## a-InGaZnO4 (low density, 4.75 g/cc), In atom (neighbours O at 2.14, 2.14, 2.17, 2.22, 2.24 and 2.32 Å; nearest metal Zn at 3.09 Å; 4.32 Å from the defect) at an O vacancy holding one H (charge 0; as H on metal; the missing O was bonded to 3 In; nearest metals In at 2.3 Å, In at 2.3 Å, In at 3.0 Å, Zn at 3.2 Å and Ga at 3.2 Å)
r²SCAN results
remark: a learned potential made the glass; this form is never the stable one in HSE06
site-projected s spin magnetisation (PAW sphere): 0.002 electrons
spin-up minus spin-down p occupancy of the atom's PAW sphere: 0.000 electrons
d component of the site-projected spin magnetisation (PAW sphere): 0.000 electrons

## clean p(2×2)-reconstructed Ge(100) surface with asymmetric dimers, band of the rock of CH3 bonded to Si (the highest in wavenumber of 3 such; 3 modes per cell) at the reacting site after the step SiMe3(NMe2) → SiMe3* + NMe2*, cell area 1.3 nm²
GGA-PBEsol results
remark: not checked against measurements; the product may have lower forms
IR intensity per cell with the field normal to the surface: 60 km/mol

## prereaction adduct in the vapor-phase silylation CoCl2 + SiH2Cl2 → Co(SiHCl2)Cl + HCl, 2S + 1 = 4
r²SCAN-D4//ωB97X-D3(BJ) results
remark: not checked against measurements
enthalpy at 298 K with respect to the infinitely separated reactants: -35.9 kJ mol⁻¹

## interfacial In dangling bond backed by two P and one O, with H added, in Al2O3 on In-terminated InP(001), depth 0.3 Å in InP from interface 2, between its lower cation-terminated (001) face and Al2O3
r²SCAN results
remark: one site in one model; the defect moves or rebonds away from this site; a lower structure may be missing; a form with H as a separate proton is probably lower; not checked against measurements
binding energy of H in the p-type limit (EF at the InP VBM, free-atom reference, positive if bound): 1.44 eV

## hydrogen-covered GaP(001)-(2×2) surface, reaction Zn(C2H5)2(g) + H* → ZnC2H5* + C2H6(g) (exchange with a surface group; the molecule's C atom bonds to the surface group's H atom, and the rest of the molecule stays on the surface) at a surface P atom, singly H-terminated dimers, 1.18 nm² in-plane cell
r²SCAN+rVV10 results
saddle-point distance R(C···H) of the bond formed in the reaction: 1.57 Å
TS bond length of the scissile Zn-C bond: 2.11 Å
TS bond length of the scissile P-H bond: 1.69 Å
imaginary wavenumber of the transition state (lower limit): 1023 cm-1

## substitutional As on the Ga site near the interface of HfO2 on GaAs(110), 1.1 Å deep in GaAs, measured from interface 2 (lower (110) face of GaAs against HfO2), 3 As + 1 O neighbours
HSE06 results
remark: one site in one model; includes a wider rearrangement of the stack; the defect moves or rebonds away from this site; not converged with the cell's size; this method missed its lab check
effective correlation energy U_eff at charge state -1: -0.58 eV
effective correlation energy U_eff at charge state -2: 0.86 eV
effective correlation energy U_eff at charge state -3: -0.02 eV

## AlN(10-10), with one F on each top Al and one H on each top N, etch step *NH + HI(g) → I (on 1 Al) + *NH-H (HI splitting its H-I bond), 0.93 nm² cell
r²SCAN+rVV10 results
final-state length of the newly formed N–H bond: 1.03 Å

## wet-etch step in which aqueous OH⁻ with N(CH3)4⁺ cleaves the Ge-Ge bond of GeH(OH)2-GeH3 (cluster model of Ge), explicit solvation by 3 extra waters, 1 molar etchant in preassociated form, associative channel
ωB97M-V/C-PCM//B3LYP-D4 results
remark: this method missed its lab check; ωB97M-V's barriers for Ge and SiGe are far above those from measured etch rates
Δ‡G at 25 °C (greatest increase from the reactants or any preceding local minimum): 47.6 kJ mol⁻¹
log₁₀(k_TST/s⁻¹) per bond (25 °C, [preassociated etchant] = 1 M): 4.4

## gaseous W(CO)4(thf), name: tetracarbonyl(tetrahydrofuran)tungsten
r²SCAN-D4//ωB97X-D3(BJ) results
remark: not checked against measurements
ionization energy without geometry relaxation: 7.36 eV
adiabatic IE: 7.22 eV
EA (vertical): 0.83 eV
adiabatic EA: 1.28 eV
anion VDE: 1.64 eV

## short-circuited Ru(0001)/Pca2_1-ZrO2(111)/Ru(0001) heterostructure, 6 cation planes thick, hcp Ru strained to fit the film, abrupt single-domain model, polarization counted from cubic fluorite, with 1 O added for each outermost cation at its top interface, polarized toward the top interface
PBEsol with a finer k-mesh on r²SCAN+rVV10 geometries results
remark: not checked against measurements; includes any change in the interface's reconstruction
formation energy of the O-rich interface from the stoichiometric one, referenced to O2 at 0 K without correction: -2.54 eV per O added

## chlorinated monoclinic HfO2(-111), with 9.2 Cl per nm², ligand transfer Cl* + HCOOH → HCOO* + HCl, which hands HCOO to a top Hf atom (originally bonded to 4 O and 3 Cl), 1.31 nm² cell
HSE06-D3(BJ)//r²SCAN+rVV10 results
remark: not checked against measurements; a far lower form of the product probably exists; includes the strain of a crowded layer
reaction energy from the separated reactants to the adsorbed products, before desorption: 0.51 eV

## amorphous Ga-Zn oxide (Ga:Zn = 5:1), O atom (bonded to 3 Ga; 2.76 Å from the defect) at an O vacancy holding one H (charge -1; as H on metal; the missing O was bonded to 3 Ga and 1 Zn; nearest metals Ga at 1.6 Å, Ga at 1.7 Å, Ga at 2.3 Å, Zn at 2.6 Å and Ga at 3.4 Å)
r²SCAN results
remark: such values missed their lab check; a learned potential made the glass; metals trap two of the electrons
electric quadrupole coupling constant C_Q of the O-17 nucleus: 6.00 MHz
quadrupolar asymmetry parameter ηQ: 0.15